## Ni GB diffusion in fcc Al (along the Σ3(111)[11̄0] STGB)
DFT (r2SCAN) results
remark: this method missed its lab check
migration energy of the Ni–vacancy pair on Al sites along [11̄0]: 1.00 eV
migration energy of the Ni–vacancy pair on Al sites along [112̄]: 1.00 eV
Ni interstitial/interstitialcy migration energy, [11̄0] direction: 0.71 eV
Ni interstitial/interstitialcy migration energy, [112̄] direction: 0.71 eV